alpha-quartz germania in P3₁21, N-N pair (N(O)–N(O)), charge -1, spin 1/2, about C1 symmetry, nucleus: Ge with 3 O at 1.74 to 1.76 Å and 1 N at 1.81 Å, 1.81 Å from the atom with the most spin | DD-PBE0 on HSE06 geometries (remark: this charge is never the stable one) | quadrupole coupling eQVzz/h of ⁷³Ge 25.5 MHz | net spin on the atom (in its Voronoi cell) 0.000 electrons